When the reaction SiHCl3(g) → SiCl3* + H* (dissociative adsorption; SiCl3 goes to the Ge rest atom and H to the Ge adatom) at an adatom and the nearest rest atom (bare Ge and bare Ge) on clean Ge(111)-2×2 with adatoms (1.66 nm² cell) is calculated with transition-state theory on r2SCAN+rVV10 (remark: this method missed its lab check on barriers), the log10 of the rate in s⁻¹ per unoccupied site for gas-phase reactant at 1 Torr crossing the barrier at 300 °C is -0.8, the log10 of the rate in s⁻¹ per unoccupied site for gas-phase reactant at 1 Torr crossing the barrier at 400 °C is -0.5, the log10 of the rate in s⁻¹ per unoccupied site for gas-phase reactant at 1 Torr crossing the barrier at 500 °C is -0.3, the log10 of the surface reaction rate constant in s⁻¹, starting from the adsorbed state, at 300 °C is 6.9, the log10 of the surface reaction rate constant in s⁻¹, starting from the adsorbed state, at 400 °C is 7.6 and the log10 of the surface reaction rate constant in s⁻¹, starting from the adsorbed state, at 500 °C is 8.1.

When the etch step (*Si)(*SiH)2Si(CH3) + HF(g) → (*Si)(*SiH)SiF(CH3) + *SiH2 (HF breaking the Si-Si chain bond) on Si(110) with a single hydrogen atom chemisorbed on each first-layer silicon atom (in-plane cell area of 1.25 nm²) is calculated with transition-state theory on rev-vdW-DF2//r2SCAN+rVV10 (remark: r2SCAN+rVV10 missed its lab check on barriers), the log10 of the forward rate per vacant site (s⁻¹) from the gas at a reactant partial pressure of 1 Torr and 25 °C is -26.1, the log10 of the forward rate per vacant site (s⁻¹) from the gas at a reactant partial pressure of 1 Torr and 250 °C is -13.9, the log10 of the forward rate per vacant site (s⁻¹) from the gas at a reactant partial pressure of 1 Torr and 600 °C is -7.3 and the log10 k (k in s⁻¹, reaction from the adsorbed state, 25 °C) is -19.4.

When the reaction Al-N-H* + Si2Cl6 → Al-N-Si(SiCl3)Cl2* + HCl (next cycle's ligand exchange; following N-H* + AlMe3 → N-AlMe2* + CH4 and then N-AlMe2* + NH3 → N-AlMe(NH2)* + CH4 and then N-AlMe(NH2)* + NH3 → N-Al(NH2)2* + CH4; the grafted Al is bonded to one N and two NH2 of the surface; SiCl3 = trichlorosilyl) on β-Si3N4(0001) with 6.0 NH2 and 6.0 NH per nm² (1.50 nm² cell) is calculated with transition-state theory on r2SCAN+rVV10 (remark: this method missed its lab check on barriers; a higher saddle may lie on the way), the log10 of the gas-surface reaction rate per available site (s⁻¹) at a reactant partial pressure of 1 Torr and 400 °C is 1.7, the base-10 logarithm of the forward reaction rate constant (s⁻¹) from the adsorbed complex at 100 °C is -4.5, the base-10 logarithm of the forward reaction rate constant (s⁻¹) from the adsorbed complex at 200 °C is -0.6, the base-10 logarithm of the forward reaction rate constant (s⁻¹) from the adsorbed complex at 300 °C is 1.9 and the base-10 logarithm of the forward reaction rate constant (s⁻¹) from the adsorbed complex at 400 °C is 3.7.

When the reaction N-AlCl2* + NH2 → N-AlCl(NH2)* + Cl (ligand's substitution by a radical; following N-H* + AlCl3 → N-AlCl2* + HCl; the grafted Al is bonded to one N and two NH2 of the surface) on (10-10)-oriented AlN functionalized with a single NH2 at every surface Al site and a single H at every surface N site (simulation cell of area 0.93 nm²) is calculated with transition-state theory on HSE06-D3(BJ)//r2SCAN+rVV10 (remark: not checked against measurements; a barrierless path may exist; the products lie above the transition state), the log10 of the gas-surface reaction rate per available site (s⁻¹) at a reactant partial pressure of 1 Torr and 100 °C is -2.3, the log10 of the gas-surface reaction rate per available site (s⁻¹) at a reactant partial pressure of 1 Torr and 200 °C is -1.2, the log10 of the gas-surface reaction rate per available site (s⁻¹) at a reactant partial pressure of 1 Torr and 300 °C is -0.4, the log10 of the gas-surface reaction rate per available site (s⁻¹) at a reactant partial pressure of 1 Torr and 400 °C is 0.1, the base-10 logarithm of the forward reaction rate constant (s⁻¹) from the adsorbed complex at 100 °C is 4.0 and the base-10 logarithm of the forward reaction rate constant (s⁻¹) from the adsorbed complex at 200 °C is 5.5.

When the reaction O-AlMeCl* + NH3 → O-AlCl(NH2)* + CH4 (co-reactant's ligand exchange; following O-H* + AlMe2Cl → O-AlMeCl* + CH4; the grafted Al is bonded to one O and one OH of the surface) on α-cristobalite SiO2(101) with 4.9 single silanols per nm² (1.63 nm² cell) is calculated with transition-state theory on ωB97M-V//r2SCAN+rVV10 with a CCSD(T) cluster correction (remark: r2SCAN+rVV10 missed its lab check on barriers), the log10 of the rate in s⁻¹ per unoccupied site for gas-phase reactant at 1 Torr crossing the barrier at 300 °C is -1.2, the log10 of the rate in s⁻¹ per unoccupied site for gas-phase reactant at 1 Torr crossing the barrier at 400 °C is -0.8, the log10 of the surface reaction rate constant in s⁻¹, starting from the adsorbed state, at 100 °C is -7.0, the log10 of the surface reaction rate constant in s⁻¹, starting from the adsorbed state, at 200 °C is -3.0, the log10 of the surface reaction rate constant in s⁻¹, starting from the adsorbed state, at 300 °C is -0.5 and the log10 of the surface reaction rate constant in s⁻¹, starting from the adsorbed state, at 400 °C is 1.3.

We ran transition-state theory on RPBE//r2SCAN+rVV10 on the reaction SiH2Cl2(g) → SiH2Cl* + Cl* (dissociative adsorption) at the two atoms of one dimer (bare Ge and bare Ge) on otherwise H-covered Ge0.875Sn0.125(001)-2×1, strained to the lattice of Ge (−1.9%) (2.56 nm² cell) (remark: r2SCAN+rVV10 missed its lab check on barriers; one random arrangement of the alloy) and found that its log10 of the rate in s⁻¹ per unoccupied site for gas-phase reactant at 1 Torr crossing the barrier at 300 °C is -5.7, its log10 of the rate in s⁻¹ per unoccupied site for gas-phase reactant at 1 Torr crossing the barrier at 400 °C is -4.7 and its log10 of the rate in s⁻¹ per unoccupied site for gas-phase reactant at 1 Torr crossing the barrier at 500 °C is -3.9.

When the etch step HF(g) → F (on 1 Ti) + H (on 1 O), with the surface's Ti-F formed (HF splitting its H-F bond, starting over Ti and O) on anatase TiO2(001) after fluorination to 4.7 terminal F per nm² (cell area 1.28 nm²) is calculated with transition-state theory on RPBE//r2SCAN+rVV10 (remark: not checked against measurements), the base-10 logarithm of the forward rate per unoccupied site in s⁻¹, from the gas at 1 Torr, 250 °C is -0.4 and the base-10 logarithm of the forward rate per unoccupied site in s⁻¹, from the gas at 1 Torr, 600 °C is 1.0.

We ran transition-state theory on rev-vdW-DF2//r2SCAN+rVV10 on the etch step NF3(g) → 2 F (each on 1 Hf) + NF (on 1 O), with the surface's Hf-O parted (NF3 breaking its N-F bond) on bare amorphous HfO2 (1.19 nm² cell) (remark: not checked against measurements; one patch of a glass that a learned potential made) and found that its base-10 logarithm of the forward rate per unoccupied site in s⁻¹, from the gas at 1 Torr, 600 °C is 3.9.

We ran transition-state theory on ωB97M-V//r2SCAN+rVV10 on the etch step *Al + *OH + HF(g) → *Al-F + H2O(g) (HF turning OH into H2O) on amorphous Al2O3 surface with 7.2 OH nm⁻² (cell area 1.11 nm²) (remark: not checked against measurements; a barrierless path may exist; one patch of a glass that a learned potential made; other bonds change too; the products lie above the transition state; the surface is metastable, as it has a lower form) and found that its base-10 logarithm of the forward rate per unoccupied site in s⁻¹, from the gas at 1 Torr, 600 °C is 4.2, its log10 of the surface reaction rate constant in s⁻¹ at 25 °C, from the adsorbed state is 6.7, its log10 of the surface reaction rate constant in s⁻¹ at 250 °C, from the adsorbed state is 8.7 and its log10 of the surface reaction rate constant in s⁻¹ at 600 °C, from the adsorbed state is 9.8.

We ran transition-state theory on RPBE//r2SCAN+rVV10 on the reaction CBr4(g) → CBr3* + Br* (dissociative adsorption; CBr3 goes to the As atom and Br to the Ga atom) at two top atoms that face each other across a trough (bare Ga and bare As) on clean GaAs(110) (1.35 nm² cell) (remark: r2SCAN+rVV10 missed its lab check on barriers; a spin crossing wasn't calculated) and found that its log10 of the rate in s⁻¹ per unoccupied site for gas-phase reactant at 1 Torr crossing the barrier at 400 °C is -4.0, its log10 of the rate in s⁻¹ per unoccupied site for gas-phase reactant at 1 Torr crossing the barrier at 550 °C is -2.9 and its log10 of the rate in s⁻¹ per unoccupied site for gas-phase reactant at 1 Torr crossing the barrier at 700 °C is -2.1.

When the ligand transfer F* + SOCl2 → Cl* + SOFCl, which hands Cl to a top Zr atom (originally bonded to 6 F) on β-phase ZrF4(100) (cell area 1.54 nm²) is calculated with transition-state theory on HSE06-D3(BJ)//r2SCAN+rVV10 (remark: r2SCAN+rVV10 missed its lab check on barriers; a higher saddle may lie on the way; a lower path may exist), the base-10 logarithm of the forward rate per unoccupied site in s⁻¹, from the gas at 1 Torr, 150 °C is -4.5, the base-10 logarithm of the forward rate per unoccupied site in s⁻¹, from the gas at 1 Torr, 250 °C is -3.6, the base-10 logarithm of the forward rate per unoccupied site in s⁻¹, from the gas at 1 Torr, 350 °C is -2.9, the log10 of the surface reaction rate constant in s⁻¹ at 150 °C, from the adsorbed state is -3.1, the log10 of the surface reaction rate constant in s⁻¹ at 250 °C, from the adsorbed state is 0.0 and the log10 of the surface reaction rate constant in s⁻¹ at 350 °C, from the adsorbed state is 2.0.

We ran transition-state theory on r2SCAN+rVV10 on the reaction OH* + NH3 → NH2* + H2O (surface group's replacement) on hydroxylated rutile SnO2(110) with terminal OH at 4.7 nm⁻² and bridging OH at 4.7 nm⁻² (surface supercell of 1.29 nm²) (remark: not checked against measurements; sensitive to the slab's thickness) and found that its log10 of the rate in s⁻¹ per unoccupied site for gas-phase reactant at 1 Torr crossing the barrier at 100 °C is -21.0, its log10 of the rate in s⁻¹ per unoccupied site for gas-phase reactant at 1 Torr crossing the barrier at 200 °C is -16.2, its log10 of the rate in s⁻¹ per unoccupied site for gas-phase reactant at 1 Torr crossing the barrier at 300 °C is -13.0, its log10 of the rate in s⁻¹ per unoccupied site for gas-phase reactant at 1 Torr crossing the barrier at 400 °C is -10.8, its log10 of the surface reaction rate constant in s⁻¹, starting from the adsorbed state, at 100 °C is -17.5 and its log10 of the surface reaction rate constant in s⁻¹, starting from the adsorbed state, at 200 °C is -11.2.

We ran transition-state theory on RPBE//r2SCAN+rVV10 on the etch step (*C)3Si• + CH3F(g) → (*C)3SiF + CH3(g) (the dangling bond taking F from CH3F) on 4H-SiC(0001), with one H on each top Si atom (0.98 nm² cell) (remark: r2SCAN+rVV10 missed its lab check on barriers; a barrierless path may exist; on the hexagonally stacked one of this polytype's two terraces; semilocal DFT tends to lower or remove radicals' barriers) and found that its log10 of the forward rate per vacant site (s⁻¹) from the gas at a reactant partial pressure of 1 Torr and 25 °C is -8.2, its log10 of the forward rate per vacant site (s⁻¹) from the gas at a reactant partial pressure of 1 Torr and 250 °C is -3.0 and its log10 of the forward rate per vacant site (s⁻¹) from the gas at a reactant partial pressure of 1 Torr and 600 °C is 0.0.

When the reaction SiH4(g) + Cl* → SiH3* + HCl(g) (exchange with a surface group; the two bonds swap partners) at a surface Sn atom next to Ge on Cl-covered Ge(001)-2×1 (2.56 nm² cell) is calculated with transition-state theory on rev-vdW-DF2//r2SCAN+rVV10 (remark: not checked against measurements), the log10 of the rate in s⁻¹ per unoccupied site for gas-phase reactant at 1 Torr crossing the barrier at 300 °C is -8.6, the log10 of the rate in s⁻¹ per unoccupied site for gas-phase reactant at 1 Torr crossing the barrier at 400 °C is -6.8 and the log10 of the rate in s⁻¹ per unoccupied site for gas-phase reactant at 1 Torr crossing the barrier at 500 °C is -5.5.

When the ligand transfer F* + HI → I* + HF, which hands I to the added Al atom (originally bonded to 5 F) on α-AlF3(01-12) with one extra AlF3 formula unit (cell area 1.92 nm²) is calculated with transition-state theory on r2SCAN+rVV10 (remark: this method missed its lab check on barriers; the barrier may be largely the molecule's release from another site), the base-10 logarithm of the forward rate per unoccupied site in s⁻¹, from the gas at 1 Torr, 150 °C is -6.4, the base-10 logarithm of the forward rate per unoccupied site in s⁻¹, from the gas at 1 Torr, 250 °C is -4.7, the base-10 logarithm of the forward rate per unoccupied site in s⁻¹, from the gas at 1 Torr, 350 °C is -3.6, the log10 of the surface reaction rate constant in s⁻¹ at 150 °C, from the adsorbed state is -5.4, the log10 of the surface reaction rate constant in s⁻¹ at 250 °C, from the adsorbed state is -2.0 and the log10 of the surface reaction rate constant in s⁻¹ at 350 °C, from the adsorbed state is 0.3.

When the etch step Cl2(g) → Cl (held as an anion, near the surface but with no covalent bond to it) + Cl (on the site's own Ge and its neighbour Si), with the surface's Ge-Si (the named bond) parted (the first reaction of Cl2 near the Ge-Si dimer bond of (*Si)2(*SiCl)GeCl) on Si0.5Ge0.5(100)-(2×1), with one Cl on each dimer atom (near the site: one Si atom starts bonded to Cl at 2.04, Ge at 2.38, Ge at 2.39, Ge at 2.46 Å, 1.22 nm² cell) is calculated with transition-state theory on HSE06-D3(BJ)//r2SCAN+rVV10 (remark: r2SCAN+rVV10 missed its lab check on barriers; another bond may react more easily; one random arrangement of the alloy), the base-10 logarithm of the forward rate per unoccupied site in s⁻¹, from the gas at 1 Torr, 25 °C is -6.3, the base-10 logarithm of the forward rate per unoccupied site in s⁻¹, from the gas at 1 Torr, 250 °C is -2.6, the base-10 logarithm of the forward rate per unoccupied site in s⁻¹, from the gas at 1 Torr, 600 °C is -0.4, the log10 of the surface reaction rate constant in s⁻¹ at 25 °C, from the adsorbed state is 0.3 and the log10 of the surface reaction rate constant in s⁻¹ at 250 °C, from the adsorbed state is 5.2.

When the reaction NH2* + H2O → OH* + NH3 (surface group's replacement) on amorphous Si2N2O with 1.7 NH2, 3.4 OH and 3.4 NH per nm² (simulation cell of area 1.18 nm²) is calculated with transition-state theory on r2SCAN+rVV10 (remark: not checked against measurements; its edge-sharing tetrahedra may be unusually reactive; one patch of a glass that a learned potential made), the log10 of the gas-surface reaction rate per available site (s⁻¹) at a reactant partial pressure of 1 Torr and 200 °C is -1.8, the log10 of the gas-surface reaction rate per available site (s⁻¹) at a reactant partial pressure of 1 Torr and 300 °C is -1.2, the log10 of the gas-surface reaction rate per available site (s⁻¹) at a reactant partial pressure of 1 Torr and 400 °C is -0.8, the base-10 logarithm of the forward reaction rate constant (s⁻¹) from the adsorbed complex at 100 °C is -2.7, the base-10 logarithm of the forward reaction rate constant (s⁻¹) from the adsorbed complex at 200 °C is 0.5 and the base-10 logarithm of the forward reaction rate constant (s⁻¹) from the adsorbed complex at 300 °C is 2.6.

We ran transition-state theory on HSE06-D3(BJ)//r2SCAN+rVV10 on the ligand transfer F* + Ga(CH3)3 → CH3* + GaF(CH3)2, which hands CH3 to a top La atom (originally bonded to 9 F) on LaF3(0001) (1.33 nm² cell) (remark: r2SCAN+rVV10 missed its lab check on barriers; a higher saddle may lie on the way; a lower path may exist; the products lie above the transition state) and found that its base-10 logarithm of the forward rate per unoccupied site in s⁻¹, from the gas at 1 Torr, 150 °C is -9.9, its base-10 logarithm of the forward rate per unoccupied site in s⁻¹, from the gas at 1 Torr, 250 °C is -8.2, its base-10 logarithm of the forward rate per unoccupied site in s⁻¹, from the gas at 1 Torr, 350 °C is -7.0, its log10 of the surface reaction rate constant in s⁻¹ at 150 °C, from the adsorbed state is -9.2, its log10 of the surface reaction rate constant in s⁻¹ at 250 °C, from the adsorbed state is -5.2 and its log10 of the surface reaction rate constant in s⁻¹ at 350 °C, from the adsorbed state is -2.4.

When the etch step *Zn + *SH + HBr(g) → *Zn-Br + H2S(g) (HBr turning SH into H2S; once the site has reacted with 1 HBr) on bare zinc-blende ZnS(110) (cell area 1.22 nm²) is calculated with transition-state theory on HSE06-D3(BJ)//r2SCAN+rVV10 (remark: not checked against measurements; a higher saddle may lie on the way; a lower path may exist; the barrier may be largely the molecule's release from another site; the saddle may be that of another motion), the base-10 logarithm of the forward rate per unoccupied site in s⁻¹, from the gas at 1 Torr, 250 °C is 0.0, the base-10 logarithm of the forward rate per unoccupied site in s⁻¹, from the gas at 1 Torr, 600 °C is 1.4, the log10 of the surface reaction rate constant in s⁻¹ at 25 °C, from the adsorbed state is -3.7, the log10 of the surface reaction rate constant in s⁻¹ at 250 °C, from the adsorbed state is 3.7 and the log10 of the surface reaction rate constant in s⁻¹ at 600 °C, from the adsorbed state is 7.6.

We ran transition-state theory on HSE06-D3(BJ)//r2SCAN+rVV10 on the reaction NH3(g) + C2H5* → NH2* + C2H6(g) (exchange with a surface group; the molecule's H atom bonds to the surface group's C atom, and the rest of the molecule stays on the surface) at a surface In atom on otherwise clean InN(10-10) surface (H adsorbed on a neighbouring N atom, 1.61 nm² slab cell) (remark: not checked against measurements; the barrier may be largely the molecule's release from another site) and found that its log10 of the rate in s⁻¹ per unoccupied site for gas-phase reactant at 1 Torr crossing the barrier at 400 °C is 1.2, its log10 of the rate in s⁻¹ per unoccupied site for gas-phase reactant at 1 Torr crossing the barrier at 550 °C is 1.4, its log10 of the rate in s⁻¹ per unoccupied site for gas-phase reactant at 1 Torr crossing the barrier at 700 °C is 1.5, its log10 of the surface reaction rate constant in s⁻¹, starting from the adsorbed state, at 400 °C is 1.4, its log10 of the surface reaction rate constant in s⁻¹, starting from the adsorbed state, at 550 °C is 3.5 and its log10 of the surface reaction rate constant in s⁻¹, starting from the adsorbed state, at 700 °C is 4.9.